First-principles data

- Cs14(Te3)(PO4)4 (#1): an optimally tuned hybrid (PBE-based, with a spin-orbit correction) offset of the lowest direct gap above the band gap, calculated with the optimally tuned hybrid 0.26 eV
- calcium carbonate (#15): an optimally tuned hybrid (PBE-based) offset of the lowest direct gap above the band gap, calculated with the optimally tuned hybrid 0.11 eV, tuned fraction of short-range exact exchange 34.6 %, Wannier function spread (tuning orbital) 1.58 Å²